Simulation summary

r2SCAN gives Pd at the (11-21)[1-100] symmetric tilt grain boundary in hcp Ru (substituting for Ru 0.7 Å from the boundary plane, one solute atom per 0.84 nm²) (remark: this method missed its lab check) a ΔE_seg (bulk Ru substitutional reference, negative = exothermic segregation) of -0.27 eV.

RPBE gives Pd at the coincidence interface of Ru(0001) with bcc Ta(110) (one solute atom per 0.76 nm², matched at 6:5 surface cells, rotated by 19.5°, Ta strained by 0.2% and -1.8%) (remark: not checked against measurements; an idealized interface, with no sites tried inside the Ta) a lowest segregation energy, referenced to a substitutional site in bulk Ru (negative values favour segregation) of -0.47 eV.